Calculated properties

## zirconium trialuminide (ZrAl3) (I4/mmm), D0₂₃ structure, uniaxial tension along [110], all other stresses relaxed
r2SCAN meta-GGA results
distance between the Zr-Al neighbours that the load stretches most (at 12.5% tensile strain): 3.186 Å
distance between the Zr-Al neighbours that the load stretches most (at 15% tensile strain): 3.257 Å
distance between the Zr-Al neighbours that the load stretches most (at 17.5% tensile strain): 3.328 Å
distance between the Zr-Al neighbours that the load stretches most (at 20% tensile strain): 3.399 Å